Computed values

stannite Cu2ZnSiTe4 (space group I-42m), +2.4% biaxial strain in the (001) plane, other dimensions held / optB88-vdW / computed band gap 0.00 eV; vs measured: unstrained Cu2ZnSiTe4 (tetragonal, I-42m): band gap 1.47 eV
hexagonal MnCN2 (space group P63/mmc, no. 194) / PET-OMat-S (machine-learned potential) (remark: not the ground state) / elastic constant C44 32.65 GPa / Poisson's ratio (Hill average) 0.329
triclinic CrAg4 (space group P-1, no. 2), lattice fixed to that of CrPt4 / r2SCAN / density of states within about 0.4 eV of the Fermi level 0.351 states/eV per atom / largest spin moment on one atom 3.541 μB
InGa4P2As3 (space group Imm2), -3% biaxial strain in the (001) plane / PBEsol / electron effective mass 0.05 electron masses
tetragonal FeNi4Cu3 (space group P4/mmm, no. 123) / PBEsol / density 9.247 g/cm³ / mean distance to the nearest neighbour 2.467 Å / lattice constant a 2.488 Å / lattice constant c 13.96 Å / mean distance from the Cu site to its 12 nearest neighbours 2.488 Å
rhombohedral VS2H (space group R3m, no. 160), lattice fixed to that of NbS2H / rVV10 / elastic constant C33 19.92 GPa / Poisson's ratio (Hill average) 0.192
orthorhombic Mn3Co3Ni2 (space group Immm, no. 71), biaxially strained by +3% in the (100) plane / r2SCAN / density of states within about 0.2 eV of the Fermi level 1.066 states/eV per atom / spin polarisation near the Fermi level 0.03 % / largest spin moment on one atom 3.218 μB
monoclinic MoRu2 (space group C2/m, no. 12) / PBEsol / volume 14.0 Å³ per atom
tetragonal LiAgCrO4 (space group I-4, no. 82), +2.4% [001] uniaxial strain / evGW@r2SCAN / computed band gap 5.60 eV
orthorhombic Ga5PAs4 (space group Imm2, no. 44), biaxially strained by +1.5% in the (001) plane / PET-OMat-S (machine-learned potential) / volume 23.6 Å³ per atom
trigonal Cu2FeAlO4 (space group P-3m1, no. 164), biaxially strained by +3% in the (10-10) plane, cell otherwise fixed / r2SCAN / magnetic moment 0.63 μB per atom
paramontroseite VO2, +2% [001] uniaxial strain / HSE06 / magnetic moment 0.33 μB per atom